| compound | system | method | remark | result |
|---|---|---|---|---|
| the reaction Sc(Cp)* → Sc(cyclo[CCHCHCHCH])* + H* on Sc/Si-terminated ScSi(010) (axes c < a < b) | - | harmonic transition-state theory on rev-vdW-DF2 | this method missed its lab check on barriers; the program warned about an electronic state | base-10 logarithm of the forward reaction rate constant in s⁻¹ at 200 °C 5.8; base-10 logarithm of the forward reaction rate constant in s⁻¹ at 300 °C 7.0; base-10 logarithm of the forward reaction rate constant in s⁻¹ at 400 °C 7.9; lg(k$_{rev}$/s⁻¹) at 300 °C, site-normalised, unit coverages 5.0 |
| a-InGaZnO (In:Ga:Zn = 1:3:6) | Zn atom (neighbours O at 1.87, 1.96, 2.01 and 2.08 Å; nearest metal Zn at 2.93 Å; 3.71 Å from the defect) at interstitial H (charge 0; as H on metal; nearest metals Zn at 1.7 Å, Zn at 1.7 Å, Zn at 2.8 Å, Zn at 3.0 Å and Zn at 3.1 Å) | HSE06 on r²SCAN geometries | a learned potential made the glass; the structure isn't a minimum in HSE06; the isotropic part lacks core polarization; this form is never the stable one in HSE06 | A$_{iso}$(⁶⁷Zn) -9.2 MHz; ⁶⁷Zn hyperfine coupling A$_{xx}$ (smallest-magnitude principal value) -8.5 MHz; ⁶⁷Zn hyperfine tensor eigenvalue of second-largest magnitude -9.1 MHz; largest-magnitude principal value of the ⁶⁷Zn hyperfine tensor -9.9 MHz |
| a-HfO$_2$ on a-InGaZnO$_4$ | Al on Ga's site with added H (charge +1; 6.1 Å into the amorphous InGaZnO4 from the interface; nearest its centre are Al at 1.2 Å, H at 1.2 Å and O at 1.4 Å) in a stack | PBEsol on HSE06 geometries | atoms' shifts narrowly missed their lab check; one small model of the interface | defect-induced initial-state In 3d core-level shift for one atom 3.8 Å from the defect center 0.41 eV; defect-induced initial-state O 1s core-level shift for one atom 3.9 Å from the defect center 0.24 eV; defect-induced initial-state Ga 2p core-level shift for one atom 3.9 Å from the defect center 0.16 eV; defect-induced initial-state Zn 2p core-level shift for one atom 4.1 Å from the defect center 0.24 eV; defect-induced initial-state O 1s core-level shift for one atom 4.2 Å from the defect center 0.12 eV |
| methyl-terminated amorphous SiO$_2$ with residual OH (2.8 Si-CH$_3$ and 1.4 OH per nm²), a model of SiOCH | reaction OH* + pyrrole → NC4H4* + H2O, 1.45 nm² cell, gas at 10 Pa | transition-state theory on HSE06-D3(BJ)//r²SCAN+rVV10 | r2SCAN+rVV10 missed its lab check on sticking probabilities; one patch of a glass that a learned potential made; the slab may have a lower form | Arrhenius activation energy referenced to the adsorbed state at 250 °C 1.96 eV; lg(k/s⁻¹) for the reaction starting from the adsorbed state, 250 °C -7.1; log10(k$_{rev}$/s⁻¹) at 250 °C -1.4; lg of the reactive collision probability at the surface at 250 °C -17.2 |